clean RuAl(110) surface, surface Al atom (bonded to 6 Ru and 3 Al, and to Cl of the adsorbate; level with the adsorbate-free surface's top heavy atom) beside reacted HfCl4 (split into Cl3Hf (on Al and Ru) and Cl (on Al and Ru)), 1.00 nm⁻² coverage
functional: RPBE ΔSCF on r2SCAN+rVV10 geometries
remark: its lab check passed, but had no case like this; its calibration, in a metal, may not carry over; other products may be lower
Al 2p3/2 core-level binding energy relative to EF (calibrated against one experimental peak): 72.48 eV

α-cristobalite SiO2(101) surface with 4.9 single silanol groups per nm², Al atom (bonded to 3 C, and to O of the surface) of intact adsorbed AlEt3, 0.61 nm⁻² coverage
functional: HSE06 ΔSCF on r2SCAN+rVV10 geometries
remark: its lab check passed, but had no case like this; its calibration, in a metal, may not carry over
Al 2p3/2 XPS peak position on a binding-energy scale zeroed at the adsorbate-free surface's vacuum level and calibrated with one measured line: 77.48 eV

bare α-Al2O3(0001), surface Al atom (bonded to 3 O, and to N of the adsorbate; 0.3 Å above the adsorbate-free surface's top heavy atom; one of 2 alike) beside intact adsorbed SiH(NMe2)3, coverage 0.73 per nm²
functional: HSE06 ΔSCF on r2SCAN+rVV10 geometries
remark: its lab check passed, but had no case like this; its calibration, in a metal, may not carry over
Al 2p3/2 XPS peak position on a binding-energy scale zeroed at the adsorbate-free surface's vacuum level and calibrated with one measured line: 78.29 eV

clean AlN(10-10) surface, surface Al atom (bonded to 3 N, and to O of the adsorbate; level with the adsorbate-free surface's top heavy atom; Al-N 1.80 to 1.90 Å, Al-adsorbate O 1.86 Å) beside reacted acetic acid (split into C2H3O2 (on Al) and H (on N)), 1.08 nm⁻² coverage
functional: HSE06 ΔSCF on r2SCAN+rVV10 geometries
remark: its lab check passed, but had no case like this; its calibration, in a metal, may not carry over; other products may be lower
Al 2p3/2 XPS peak position on a binding-energy scale zeroed at the adsorbate-free surface's vacuum level and calibrated with one measured line: 77.86 eV

clean NiAl(110) surface, surface Al atom (bonded to 6 Ni and 4 Al, and to Cl of the adsorbate; 0.1 Å above the adsorbate-free surface's top heavy atom; one of 3 alike) beside reacted GeCl4 (split into Cl3Ge (on Al and Ni) and Cl (on Al and Ni)), 1.08 nm⁻² coverage
functional: RPBE ΔSCF on r2SCAN+rVV10 geometries
remark: its lab check passed, but had no case like this; its calibration, in a metal, may not carry over; other products may be lower
Al 2p3/2 core-level binding energy relative to EF (calibrated against one experimental peak): 72.86 eV

bare Al(111) slab, surface Al atom (bonded to 9 Al, and to O of the adsorbate; level with the adsorbate-free surface's top heavy atom; one of 3 alike) beside intact adsorbed OH, 0.91 nm⁻² coverage
functional: PBEsol ΔSCF on r2SCAN+rVV10 geometries
remark: its lab check passed, but had no case like this
Al 2p3/2 core-level binding energy relative to EF (calibrated against one experimental peak): 73.16 eV
aluminum 2p3/2 core-electron binding energy shift (ΔCEBE) from the same level in the substrate: 0.52 eV

bare Mo(110), Al atom (bonded to O and 2 C, and to 2 Mo of the surface) of intact adsorbed AlMe2(OiPr), coverage 0.89 per nm²
functional: PBEsol ΔSCF on r2SCAN+rVV10 geometries
remark: its lab check passed, but had no case like this; its calibration, in a metal, may not carry over; at best metastable, as a reacted form is lower
Al 2p3/2 core-level binding energy relative to EF (calibrated against one experimental peak): 72.71 eV

gaseous aluminium trichloride (AlCl3), Al atom (bonded to 3 Cl), in the isolated-molecule limit
functional: PBEsol ΔSCF on r2SCAN+rVV10 geometries
remark: its lab check passed, but lacked some of these elements; its calibration, in a metal, may not carry over
Al 2p3/2 XPS binding energy on the vacuum scale with single-line experimental calibration: 82.41 eV